[HSE06//r²SCAN+rVV10] 4H-SiC(000-1), with one H on each top C atom, after adsorbing 3.1 HF per nm², 0.98 nm² cell (remark: a rebuilt layer, which a real surface needn't reach; on the hexagonally stacked one of this polytype's two terraces; r2SCAN+rVV10 missed its lab check on level shifts): highest occupied state of the slab's upper half relative to the vacuum level = -5.35 eV, conduction band edge of the slab's upper half on the absolute (vacuum) scale = -1.85 eV
[r²SCAN+rVV10] α-quartz SiO2(10-10) with 7.6 vicinal silanols per nm², after adsorbing 4.6 HCl per nm², 1.31 nm² cell: highest occupied state of the slab's upper half relative to the vacuum level = -8.48 eV, conduction band edge of the slab's upper half on the absolute (vacuum) scale = -1.76 eV
[r²SCAN+rVV10] Cl/Si(111), coverage 2.6 Cl nm⁻², adsorbed on the clean 2×2 adatom/rest-atom reconstruction, surface unit cell of 1.53 nm² (remark: a rebuilt layer, which a real surface needn't reach; this method missed its lab check on level shifts): highest occupied state of the slab's upper half relative to the vacuum level = -5.08 eV, conduction band edge of the slab's upper half on the absolute (vacuum) scale = -4.47 eV
[r²SCAN+rVV10] initially bare tetragonal SrTiO3(001), TiO2-ended, after adsorbing 7.4 HF per nm², 1.21 nm² cell (remark: a rebuilt layer, which a real surface needn't reach): highest occupied state of the slab's upper half relative to the vacuum level = -6.45 eV, conduction band edge of the slab's upper half on the absolute (vacuum) scale = -4.01 eV